formula; space group; system; method; V/N [Å³ per atom]
Fe3Pd5; P4/mmm; -1.6% uniaxial strain along [100]; DFT-PBEsol; 13
MoTaSnS6; Cm; -; rVV10; 21
BaBiF6; R-3m; at 2 GPa; DFT-r2SCAN; 16
V5RhIn2; P-4m2; -; DFT (LDA); 14